{"compound": "a-GaZnO (Ga:Zn = 1:2)", "system": "O atom (bonded to 2 Ga and 1 Zn; 3.25 Å from the defect) at an O vacancy holding one H (charge -1; as H on metal; the missing O was bonded to 4 Zn; nearest metals Zn at 1.6 Å, Zn at 1.8 Å, Zn at 1.9 Å, Zn at 2.1 Å and Zn at 2.9 Å)", "method": "DFT-r2SCAN", "remark": "not checked against measurements; a learned potential made the glass; it may ionize in a larger cell; metals trap two of the electrons, and in HSE06 such forms are almost never as stable as charge +1; without the cell's charged background, about 0.2 eV higher per unit of positive charge; with the core hole its sign may differ", "initial-state O 1s binding-energy shift (relative to its element's mean in the defect-free film) [eV]": -0.14, "initial-state O 1s binding-energy shift (relative to the same atom without the defect) [eV]": 0.21}